Crystal & Space group & System & Theory & Remark & Result \\
\hline
clean GaAs(110) & - & reaction Al (adatom) + Ga (top layer) → Al (top layer) + Ga (adatom) (an adatom's exchange into the top layer), 1.35 nm² cell & RPBE//r2SCAN+rVV10 & not checked against measurements & ΔE$_{rxn}$ -0.65 eV \\
InGaZnO4 & P2/m & Al on Ga's site next to interstitial F, with its cations ordered, in its lowest form at each charge & HSE & the supercell may bias an open shell's anisotropy; not checked against measurements & CTL (0/-1) referenced to the valence band edge, cell volume changed hydrostatically by -1.5% 0.955 eV; CTL (0/-1) referenced to the valence band edge, cell volume changed hydrostatically by +1.5% 1.066 eV; CTL (0/-1) referenced to the valence band edge, -2% in-plane biaxial strain on (001) 0.977 eV; CTL (0/-1) referenced to the valence band edge, +2% in-plane biaxial strain on (001) 0.948 eV; ε(0/-1) − E$_{VBM}$ under [100] uniaxial stress at -1% strain 0.992 eV; ε(0/-1) − E$_{VBM}$ under [100] uniaxial stress at +1% strain 1.031 eV \\
aqueous acid attack by H$_{3}$O⁺ on cluster-modeled SiO$_{2}$ (Si(OH)$_{3}$-OSiH$_{3}$) with hydrolytic Si-O bond rupture & - & no further explicit waters, etchant at 1 mol/L, associative path & LC-ωPBE-D3(BJ)/SMD//B3LYP-D4 & this method missed its lab check; with so few waters the separated reactants lie too high, so the etchant seems too reactive & free energy of activation ΔG$_{act}$ (25 °C, max. rise from reactants or any prior minimum) 78.4 kJ/mol; per-bond log10 TST rate (rate in s⁻¹) for 1 M etchant at T = 25 °C -0.9 \\
gaseous SbMe3 & - & name: trimethylantimony & CCSD(T)//ωB97X-D3(BJ) & not checked against measurements & vertical ionization energy 8.40 eV; adiabatic ionization energy 7.91 eV \\
Al(C$_{2}$H$_{5}$)Br$_{2}$ adsorbate on Al$_{3}$Ti(110), Al-terminated & - & - & rev-vdW-DF2 & some starts fell apart, so it may be short-lived & d(Al_ads–Ti_surf), shortest 2.79 Å; shortest Al(adsorbate)–Al(surface) bond length 2.96 Å; d(Br_ads–Al_surf), shortest 2.48 Å; longest Al-Br bond length in the adsorbate 2.66 Å; internal Al-C bond length of the adsorbate 2.00 Å; r(C–C) within the adsorbate 1.53 Å \\
body-centered cubic W$_{0.25}$Mo$_{0.75}$ random alloy midway through 1/2[1$\bar{1}$1] slip on the (110) plane & - & no segregation & r²SCAN & not checked against measurements & gamma-surface energy (GSFE) 1661 mJ/m² \\
Si(111) covered by 1 ML H (one per top Si atom) & - & etch step H2O2(g) → H2O (near the surface, with no covalent bond to it) + O (on its neighbour Si and the site's own Si), with the surface's Si-Si (the named bond) parted (the first reaction of H2O2 near the Si-Si back bond of (*Si)2Si(OH)2; once the site has reacted with 1 H2O), lateral cell area of 1.15 nm² & rev-vdW-DF2//r2SCAN+rVV10 & r2SCAN+rVV10 missed its lab check on barriers; another bond may react more easily & E(TS) − E(adsorbed state) 0.59 eV; transition-state energy relative to the separated reactants 0.08 eV; reverse activation barrier, E$_{a}$,rev 5.28 eV \\
bare β-Si3N4(0001) & - & Cl atom (in Cl3Si; bonded to Si; one of 2 alike) of reacted SiCl4 (split into Cl3Si (on N and Si) and Cl (on Si)), coverage 0.67 per nm² & r2SCAN ΔSCF on r2SCAN+rVV10 geometries & its lab check passed, but had no case like this; the surface is metastable, as it has a lower form; other products may be lower & Cl 2p3/2 BE (vs. E$_{vac}$ of the adsorbate-free surface, one-point calibration to experiment) 205.63 eV \\